First-principles data

Calculations on CsKSSe (P3m1) with PBEsol yield a V/N of 36.3 Å^3/atom. Calculations on Sr2HfZrO6 (P4/m) with LDA yield a V/N of 13.3 Å^3/atom. With r2SCAN, we obtain for TiNb5CoNi5 (Imm2) a V/N of 14.0 Å^3/atom. With MACE-MPA-0 (machine-learned potential), we obtain for PdPtCu5 (Cm) a V/N of 13.3 Å^3/atom. Calculations on Ta3VW2 (P4/mmm) with PBEsol yield a V/N of 16.2 Å^3/atom. With r2SCAN+rVV10, we obtain for MoCo5 (P-62m) (remark: doubtful) a V/N of 11.2 Å^3/atom. With r2SCAN, we obtain for VPdAu (I4mm) a V/N of 15.1 Å^3/atom. Calculations on BaSrZr2O6 (Imm2) with rigid-ion Morse (force field) yield a V/N of 14.5 Å^3/atom. With MACE-MPA-0 (machine-learned potential), we obtain for MgNi6P4 (P-6m2) a V/N of 11.9 Å^3/atom. With MACE-MPA-0 (machine-learned potential), we obtain for Pt8CuAg (P4/m) a V/N of 15.4 Å^3/atom. With HISS, we obtain for LaRuIrAsP (C222_1) a V/N of 18.2 Å^3/atom. Calculations on BaSrTiRuO6 (F-43m) with PBEsol yield a V/N of 12.2 Å^3/atom. With PBEsol, we obtain for LaY3Ag2 (P4/mmm) a V/N of 26.3 Å^3/atom. With HSE06, we obtain for Mg3Zn2CdS3Se3 (Cm) a V/N of 23.8 Å^3/atom. Calculations on IrNi5 (Amm2) with PBEsol yield a V/N of 11.2 Å^3/atom. Calculations on Cu4Al3 (R3m) with PET-OMat-S (machine-learned potential) yield a V/N of 13.5 Å^3/atom.